ZrTa2C in Cmmm by HSE06 -> theoretical VBM–CBM gap 0.00 eV
SrCuNiP$_2$ in #119, Co substituting for Ni, substitution level 1/5 by PBEsol -> DOS near E$_F$ (about ±0.4 eV) 0.375 states/eV per atom